LDA run on rhombohedral MnSnTi2O6 (R3, #146) (remark: doubtful) finished: electron band mass = 2.26 m_0
r²SCAN run on PbTi2SiO8 (P3m1), at 3 GPa finished: electron band mass = 0.84 m_0
PBEsol+D3 run on tetragonal Cu5ClBr4 (I4/mmm, #139) (remark: doubtful) finished: electron band mass = 0.34 m_0
PBE run on monoclinic HfO2 (P21/c), -1.5% uniaxial strain along [010] finished: electron band mass = 1.77 m_0
PBEsol+SOC run on B1 NaI finished: electron band mass = 0.25 m_0
r²SCAN run on tetragonal NaMnBi (P4/nmm, #129), +1.5% (110) biaxial strain, out-of-plane dimension fixed (remark: doubtful: the result may have an error that comes from the set-up or the analysis) finished: electron band mass = 0.12 m_0
r²SCAN run on tetragonal TlAlH4 (I4/mcm, #140) (remark: doubtful: the gap is so narrow that the bands may be inverted) finished: electron band mass = 0.26 m_0
r²SCAN run on hexagonal ZrSiC2 (P63mc, #186) finished: electron band mass = 0.50 m_0
PBE run on tetragonal BaTiO3 (P4mm, #99), +1% strain along [001], no Poisson relaxation (remark: doubtful) finished: electron band mass = 0.66 m_0 [measured: unstrained BaTiO3 (P4mm): electron mass = 6.5 m_e]
PBE run on monoclinic ZrHf3O8 (Pm, #6), at the lattice parameters of ZrTi3O8 finished: electron band mass = 0.61 m_0
PBE run on hexagonal TlNbC2 (P63mc, #186) (remark: doubtful: the gap is so narrow that the bands may be inverted) finished: electron band mass = 0.17 m_0
PBEsol run on tetragonal SnGeSi14 (P-42m, #111) (remark: doubtful: the gap is so narrow that the bands may be inverted) finished: electron band mass = 0.26 m_0